Relaxed structures from a DFT study of CHCHCH adsorbed on Ni/Si-terminated NiSi(010) (axes b < a < c)

They can include metastable forms and reference structures, such as a clean host or a free molecule. Learned potentials proposed many of the starting structures, and made any amorphous part.

A slab (C3H3Ni40Si40), relaxed in rev-vdW-DF2 with the first 32 atoms held:
86
Lattice="11.2008 0 0 -5.6004 10.3126 0 0 0 22.5" pbc="T T F"
Ni 1.742 0.04 6
Ni 7.342 0.04 6
Si -0.473 0.931 6
Si 5.128 0.931 6
Ni 1.058 2.618 6
Ni 6.659 2.618 6
Si 3.273 3.509 6
Si 8.873 3.509 6
Ni 1.742 5.196 6
Ni 7.343 5.196 6
Si -0.473 6.087 6
Si 5.128 6.087 6
Ni 1.058 7.774 6
Ni 6.659 7.774 6
Si -2.328 8.666 6
Si 3.273 8.666 6
Si 2.328 1.647 7.682
Si 7.928 1.647 7.682
Ni -1.058 2.538 7.682
Ni 4.542 2.538 7.682
Si 0.473 4.225 7.682
Si 6.073 4.225 7.682
Ni -1.742 5.117 7.682
Ni 3.858 5.117 7.682
Si -3.273 6.803 7.682
Si 2.328 6.803 7.682
Ni -1.058 7.695 7.682
Ni 4.542 7.695 7.682
Si 0.473 9.382 7.682
Si 6.073 9.382 7.682
Ni -1.742 10.273 7.682
Ni 3.858 10.273 7.682
Ni 1.043 2.618 9.335
Si 3.232 3.49 9.319
Si 8.854 3.492 9.333
Ni 7.36 5.206 9.326
Si -0.451 6.104 9.332
Si 5.171 6.118 9.3
Si 3.263 8.71 9.344
Ni 7.333 0.05 9.389
Ni 1.742 0.052 9.4
Si -0.484 0.926 9.369
Si 5.138 0.911 9.36
Ni 6.669 2.618 9.388
Ni 1.735 5.205 9.356
Ni 1.041 7.797 9.356
Ni 6.675 7.803 9.357
Si -2.302 8.668 9.395
Ni -1.717 5.11 10.941
Ni 3.872 5.132 10.876
Ni -1.081 2.549 11.02
Ni 4.55 2.543 10.963
Si 0.513 4.156 11.047
Si 6.02 4.263 10.971
Si -3.264 6.764 11.029
Si 2.347 6.821 10.987
Ni 4.508 7.716 10.975
Si 6.029 9.389 11.036
Si 2.34 1.718 11.067
Si 7.962 1.654 11.087
Ni -1.099 7.627 11.129
Si 0.441 9.312 11.082
Ni -1.726 10.285 11.068
Ni 3.883 10.29 11.126
Ni 1.719 0.102 12.492
Ni 6.672 2.738 12.532
Ni 1.875 5.222 12.49
Ni 7.196 5.266 12.539
Ni 6.592 7.775 12.518
Ni 7.338 0.039 12.561
Si 5.265 0.963 12.61
Ni 1.034 7.674 12.587
Si -2.5 8.646 12.638
Si -0.393 1.077 12.704
Si 3.371 3.545 12.671
Si 8.837 3.671 12.67
Si 5.034 6.071 12.664
Si 3.146 8.569 12.669
Ni 1.22 2.736 12.796
Si -0.343 5.777 12.775
C -1.125 4.34 13.968
C -0.046 1.994 14.308
C -0.087 3.389 14.475
H -1.65 4.817 14.816
H 0.545 1.443 15.05
H 0.531 3.788 15.293

A slab (C3H3Ni40Si40), relaxed in rev-vdW-DF2 with the first 32 atoms held:
86
Lattice="11.2008 0 0 -5.6004 10.3126 0 0 0 22.5" pbc="T T F"
Ni 1.742 0.04 6
Ni 7.342 0.04 6
Si -0.473 0.931 6
Si 5.128 0.931 6
Ni 1.058 2.618 6
Ni 6.659 2.618 6
Si 3.273 3.509 6
Si 8.873 3.509 6
Ni 1.742 5.196 6
Ni 7.343 5.196 6
Si -0.473 6.087 6
Si 5.128 6.087 6
Ni 1.058 7.774 6
Ni 6.659 7.774 6
Si -2.328 8.666 6
Si 3.273 8.666 6
Si 2.328 1.647 7.682
Si 7.928 1.647 7.682
Ni -1.058 2.538 7.682
Ni 4.542 2.538 7.682
Si 0.473 4.225 7.682
Si 6.073 4.225 7.682
Ni -1.742 5.117 7.682
Ni 3.858 5.117 7.682
Si -3.273 6.803 7.682
Si 2.328 6.803 7.682
Ni -1.058 7.695 7.682
Ni 4.542 7.695 7.682
Si 0.473 9.382 7.682
Si 6.073 9.382 7.682
Ni -1.742 10.273 7.682
Ni 3.858 10.273 7.682
Ni 1.05 2.615 9.329
Si 8.861 3.509 9.347
Ni 7.352 5.218 9.35
Si -0.433 6.071 9.316
Ni 1.067 7.784 9.337
Si -2.348 8.692 9.33
Si 3.255 8.674 9.346
Ni 1.729 0.051 9.385
Ni 7.345 0.055 9.359
Si -0.499 0.933 9.366
Si 5.13 0.941 9.354
Ni 6.65 2.636 9.375
Si 3.272 3.518 9.356
Ni 1.757 5.211 9.378
Si 5.125 6.1 9.364
Ni 6.659 7.791 9.399
Ni -1.041 7.68 10.902
Si 2.335 1.657 11.027
Ni -1.087 2.526 11.032
Ni 4.516 2.564 11.045
Si 0.5 4.146 11.014
Si 6.048 4.27 11.008
Ni -1.705 5.114 10.995
Ni 4.491 7.698 11.034
Si 0.476 9.369 11.004
Si 6.007 9.395 11.042
Si 7.922 1.634 11.058
Ni 3.866 5.142 11.072
Si -3.195 6.819 11.051
Si 2.264 6.848 11.121
Ni -1.688 10.278 11.072
Ni 3.814 10.266 11.073
Ni 1.737 0.071 12.528
Ni 6.661 2.704 12.512
Ni 6.702 7.831 12.521
Ni 1.065 2.622 12.602
Ni 1.759 5.187 12.57
Ni 7.356 5.241 12.554
Si -0.327 5.958 12.566
Ni 7.307 0.045 12.657
Si -0.393 0.886 12.708
Si 5.104 1.017 12.701
Si 3.199 3.458 12.728
Si 8.812 3.507 12.676
Si 5.232 6.112 12.681
Si 3.193 8.62 12.708
Si -2.335 8.695 12.672
Ni 0.887 7.869 12.784
C -0.992 8.189 13.916
C 5.843 0.105 14.127
H -1.231 7.319 14.545
C 0.015 9.029 14.458
H 6.321 0.69 14.923
H 0.544 8.661 15.347

A slab (C3H3Ni40Si40), relaxed in rev-vdW-DF2 with the first 32 atoms held:
86
Lattice="11.2008 0 0 -5.6004 10.3126 0 0 0 22.5" pbc="T T F"
Ni 1.742 0.04 6
Ni 7.342 0.04 6
Si -0.473 0.931 6
Si 5.128 0.931 6
Ni 1.058 2.618 6
Ni 6.659 2.618 6
Si 3.273 3.509 6
Si 8.873 3.509 6
Ni 1.742 5.196 6
Ni 7.343 5.196 6
Si -0.473 6.087 6
Si 5.128 6.087 6
Ni 1.058 7.774 6
Ni 6.659 7.774 6
Si -2.328 8.666 6
Si 3.273 8.666 6
Si 2.328 1.647 7.682
Si 7.928 1.647 7.682
Ni -1.058 2.538 7.682
Ni 4.542 2.538 7.682
Si 0.473 4.225 7.682
Si 6.073 4.225 7.682
Ni -1.742 5.117 7.682
Ni 3.858 5.117 7.682
Si -3.273 6.803 7.682
Si 2.328 6.803 7.682
Ni -1.058 7.695 7.682
Ni 4.542 7.695 7.682
Si 0.473 9.382 7.682
Si 6.073 9.382 7.682
Ni -1.742 10.273 7.682
Ni 3.858 10.273 7.682
Ni 7.337 0.065 9.327
Si -0.448 0.968 9.319
Si 5.141 6.053 9.345
Ni 1.052 7.773 9.315
Si -2.355 8.702 9.314
Si 3.224 8.673 9.298
Ni 1.762 0.067 9.359
Si 5.095 0.932 9.393
Ni 1.072 2.639 9.372
Ni 6.63 2.624 9.372
Si 3.28 3.503 9.383
Si 8.87 3.544 9.363
Ni 1.736 5.205 9.413
Ni 7.333 5.2 9.382
Si -0.461 6.055 9.353
Ni 6.669 7.778 9.36
Ni -1.054 7.708 10.875
Ni 4.546 7.692 10.875
Ni 3.876 10.287 10.92
Si 7.939 1.639 11.005
Ni -1.09 2.552 11.02
Si 6.003 4.181 11.046
Si -3.239 6.817 11.048
Si 0.518 9.34 10.99
Si 6.033 9.411 10.973
Si 2.324 1.593 11.08
Ni 4.464 2.501 11.126
Si 0.442 4.226 11.072
Ni 3.816 5.133 11.062
Ni -1.695 5.156 11.12
Si 2.335 6.9 11.073
Ni -1.689 10.225 11.151
Ni 7.494 0.023 12.53
Ni 6.624 2.558 12.542
Ni 7.291 5.219 12.517
Ni 6.572 7.829 12.489
Ni 1.678 0.022 12.577
Ni 0.984 2.607 12.566
Si 8.716 3.477 12.63
Si 3.031 3.571 12.641
Ni 1.619 5.36 12.581
Si 5.173 6.085 12.637
Si 10.736 0.84 12.674
Si -2.447 8.572 12.694
Si 3.484 8.662 12.666
Si 5.29 0.709 12.803
Si -0.487 6.394 12.761
Ni 1.253 7.97 12.777
C -1.353 7.668 13.982
C 0.346 9.694 14.04
C -0.086 8.375 14.381
H -1.917 7.274 14.842
H 1.063 10.091 14.778
H 0.39 7.952 15.276

A slab (C3H3Ni40Si40), relaxed in rev-vdW-DF2 with the first 32 atoms held:
86
Lattice="11.2008 0 0 -5.6004 10.3126 0 0 0 22.5" pbc="T T F"
Ni 1.742 0.04 6
Ni 7.342 0.04 6
Si -0.473 0.931 6
Si 5.128 0.931 6
Ni 1.058 2.618 6
Ni 6.659 2.618 6
Si 3.273 3.509 6
Si 8.873 3.509 6
Ni 1.742 5.196 6
Ni 7.343 5.196 6
Si -0.473 6.087 6
Si 5.128 6.087 6
Ni 1.058 7.774 6
Ni 6.659 7.774 6
Si -2.328 8.666 6
Si 3.273 8.666 6
Si 2.328 1.647 7.682
Si 7.928 1.647 7.682
Ni -1.058 2.538 7.682
Ni 4.542 2.538 7.682
Si 0.473 4.225 7.682
Si 6.073 4.225 7.682
Ni -1.742 5.117 7.682
Ni 3.858 5.117 7.682
Si -3.273 6.803 7.682
Si 2.328 6.803 7.682
Ni -1.058 7.695 7.682
Ni 4.542 7.695 7.682
Si 0.473 9.382 7.682
Si 6.073 9.382 7.682
Ni -1.742 10.273 7.682
Ni 3.858 10.273 7.682
Si -0.466 0.951 9.335
Ni 6.645 2.621 9.34
Si 3.263 3.521 9.345
Si 8.857 3.53 9.347
Si 5.157 6.1 9.336
Ni 1.038 7.784 9.347
Si 3.242 8.675 9.322
Ni 1.758 0.039 9.354
Ni 7.325 0.042 9.371
Si 5.13 0.901 9.367
Ni 1.058 2.631 9.351
Ni 1.732 5.212 9.384
Ni 7.355 5.216 9.368
Si -0.486 6.092 9.364
Ni 6.681 7.793 9.384
Si -2.309 8.667 9.367
Si 2.37 1.618 11.007
Si 7.91 1.656 11.025
Ni -1.103 2.55 11.009
Ni 4.546 2.517 10.993
Si 0.427 4.216 11.034
Si 6.058 4.212 11.023
Ni 3.892 5.134 10.985
Si 2.349 6.854 11.032
Ni 4.519 7.713 10.97
Si 6.011 9.419 10.99
Ni 3.846 10.295 10.98
Ni -1.735 5.131 11.091
Si -3.248 6.819 11.083
Ni -1.074 7.68 11.08
Si 0.506 9.308 11.107
Ni -1.705 10.235 11.1
Ni 1.811 5.189 12.432
Ni 1.664 0.098 12.519
Ni 1.064 2.621 12.513
Ni 6.606 7.866 12.508
Ni 7.386 0.087 12.589
Ni 6.638 2.653 12.585
Si 3.213 3.453 12.618
Ni 7.312 5.226 12.568
Si 5.206 6.095 12.61
Si -0.469 0.928 12.673
Si 5.237 0.899 12.67
Si 8.761 3.475 12.669
Si -0.335 6.071 12.676
Ni 1.17 7.786 12.725
Si 3.27 8.667 12.682
Si -2.429 8.686 12.756
C 0.003 6.852 14.307
C -1.75 8.647 14.471
H 0.697 6.298 14.95
C -0.718 7.894 14.972
H -2.263 9.32 15.169
H -0.412 8.087 16.009
